crystal, symmetry, system, functional, remark, result
Zr4C2SbAs, P-6m2, "lead-for-arsenic substitution, site fraction 1/4", r²SCAN, -, substitution energy 2.5 eV
ZrIn2Al, I4/mmm, "(100) surface, 6.2 Å film", SCAN+rVV10, -, density of states within about 0.2 eV of the Fermi level 0.622 states/eV per atom
Ga5AlSn, P4/mmm, -, r²SCAN, -, lattice constant a 4.037 Å; lattice constant c 8.452 Å
Sr2OI2, Ibam, "sulfur-for-iodine substitution, site fraction 1/12", CAM-B3LYP, doubtful, theoretical widest gap near the Fermi level 4.878 eV
KGeVCl6, P312, "neutral native chlorine interstitial, 27-site supercell", r²SCAN, -, net spin moment of the cell 5 μB; largest spin moment on one atom 1.685 μB
HgZn2SSe2 (010), Cm, d_slab = 4.0 Å, GGA-PBEsol, -, electron affinity 3.8 eV
Cu2CoTi3S8, R-3m, "arsenic-for-sulfur substitution (next to 1 Cu and 3 Ti), site fraction 1/16", GGA-PBEsol, -, density of states within about 0.4 eV of the Fermi level 0.455 states/eV per atom; net spin moment of the cell 0.000 μB; largest spin moment on one atom 0.000 μB
Hg5Zn3Te8, P1, "neutral zinc-on-tellurium antisite (site 4 of 8), 32-site supercell, all Δμ = 0 relative to the elemental phases", GGA-PBEsol, -, formation energy 2.2 eV
In2Al2PAs3, Amm2, "neutral Al interstitial, 32-atom cell, from the pure elements", r²SCAN, -, formation energy 3.8 eV
CuAgB2S4, I-4, -, LDA, -, energy of mixing from CuBS2 and AgBS2 in the I-42d structure 26.92 meV/atom
Hf2TaGe6, C222, "neutral vacant germanium site (next to 5 Ge, 4 Hf and 1 Ta), 36-site supercell, all Δμ = 0 relative to the elemental phases", HSE, doubtful: it includes the strain energy of another functional's geometry, formation energy 2.3 eV
D022 TaPd3, I4/mmm, "Be substituting for Pd (site 2 of 2), 1 in 27", vdW-DF3-opt1, -, density of states within about 0.4 eV of the Fermi level 0.428 states/eV per atom
Co3Cu (11-20), R-3m, d_slab = 4.9 Å, AM05, -, theoretical band gap 0.0 eV
Sc4PAsSb2, P2/m, "neutral native arsenic interstitial, 32-site supercell, all Δμ = 0 relative to the elemental phases", LDA, doubtful: it includes the strain energy of another functional's geometry, formation energy 1.4 eV
Si8CGe7, Cm, "neutral hydrogen in an interstitial position, 32-site supercell", HSE12s, -, density of states within about 0.4 eV of the Fermi level 0.082 states/eV per atom
V15Co, Cmmm, "neutral V vacancy (site 2 of 7), 32-atom cell, Co-rich", GGA-PBEsol, -, formation energy 2.9 eV
PtNiCu2Al6, Cm, -, r2SCAN+rVV10, -, density of states within about 0.4 eV of the Fermi level 0.208 states/eV per atom
TiCo2Se3, P2_1/m, "two-dimensional structure, 1 monolayer", rVV10, doubtful, density of states within about 0.2 eV of the Fermi level 0.610 states/eV per atom
Ba2SiSSe3, P2_1/m, "phosphorus-for-selenium substitution (site 1 of 2), x_P = 16.7%", WC, -, net spin moment of the cell 1 μB; largest spin moment on one atom 0.260 μB
MgLa2Zn, Fm-3m, "neutral magnesium-on-lanthanum antisite, 32-site supercell", MS-B86bl, -, density of states within about 0.4 eV of the Fermi level 0.938 states/eV per atom
Ir3Ni, P4/mmm, "(110) surface, 5.7 Å film", HSE, -, work function 5.3 eV
AgCoF4, Cmmm, -, PBEsol+U, not the ground state; doubtful, electron effective mass 3.43 m_e
ScBi2SeS3Cl, Cm, -, GGA-PBEsol, -, volume 23 Å³/atom
InSn, Pmmn, -, rev-vdW-DF2, -, density of states within about 0.2 eV of the Fermi level 0.478 states/eV per atom; mean Fermi velocity 10.59 10⁵ m/s
BaAg4As2, P42/mnm, "(001) surface, 4.3 Å film", HSE, doubtful: it includes the strain energy of another functional's geometry, surface energy 0.5 J/m2
MoNi5 (10-10), P-62m, d_slab = 11.3 Å, GGA-PBEsol, -, density of states within about 0.2 eV of the Fermi level 1.192 states/eV per atom
Rb2RhCo2S4, Fmmm, -, PBEsol+SOC, -, "largest spin moment on one atom 1.073 μB; largest orbital moment on one atom, in size 0.107 μB"
Fr2RbNbTe4, I-42m, "(100) surface, 9.2 Å film", GGA-PBEsol, "doubtful: the cells may differ in a second way, such as a distortion that only some of them made, so their differences needn't come from the stated change", ionization potential 4.8 eV
Ba2PdSe, R-3m, -, GGA-PBEsol, -, lowest optical phonon at the zone centre (negative if imaginary) 67.45 cm⁻¹
Pd3Ag, P63/mmc, -, r²SCAN, -, lattice constant a 5.565 Å; lattice constant c 4.641 Å; density 11.40 g/cm³; mean distance to the nearest neighbour 2.767 Å; shortest distance between two atoms 2.762 Å
HfMn5O6, P-6, -, HSE, not the ground state, magnetic moment 1.9 μB/atom
MnCo2Si, P4/mmm, "neutral vacant manganese site, 32-site supercell, all Δμ = 0 relative to the elemental phases", PET-OMat-S (machine-learned potential), -, formation energy 1.6 eV